Simulation summary

Crystal, Case, Functional, Force on SiCl at 9.68 fs (positive back toward the surface) [eV/Å], Force on SiCl at 20.16 fs (positive back toward the surface) [eV/Å], Force on SiCl at 33.89 fs (positive back toward the surface) [eV/Å], Force on SiCl at 49.26 fs (positive back toward the surface) [eV/Å], Force on SiCl at 69.06 fs (positive back toward the surface) [eV/Å], Force on SiCl at 93.26 fs (positive back toward the surface) [eV/Å]
H-capped Si(111) (one H per first-layer Si) functionalized with 0.9 Cl per nm² by displacement of H, "recoil ejection of SiCl from the surface, 9.622 eV of recoil energy imparted along the outward normal to the entire SiCl moiety, attached via 3 Si–Si bonds with its Si lying 2.09 Å beneath the topmost atom, 1.15 nm² simulation cell, 0 K, single run", r²SCAN molecular dynamics, 3.42, 4.84, 3.87, 2.25, 1.96, 0.92